When Hf$_3$VS$_2$Se$_6$ in Cm, no. 8 is calculated with r2SCAN+D3(BJ)-ATM (remark: doubtful: it includes the strain energy of another functional's geometry), the formation energy is -1.4 eV/atom.
When C on the N site (CN) (site 3 of 3) in CaB$_2$N$_3$H$_{13}$ in P2$_1$/c, no. 14 (1 in 12) is calculated with HSE06+D3, the calculated largest energy gap near the Fermi level is 3.517 eV, the calculated gap between the highest occupied and lowest unoccupied levels is 3.517 eV and the total magnetic moment per cell is 1 μB.
When Al substituting for Si (site 4 of 4) in TiSi4C5 in Cm (1 in 12) is calculated with r2SCAN meta-GGA, the substitution energy is 1.6 eV.
We ran DFT (PBEsol) on Sc$_5$AgSe$_8$ in F$\bar{4}$3m, no. 216 and found that its conduction-band effective mass is 0.58 mₑ.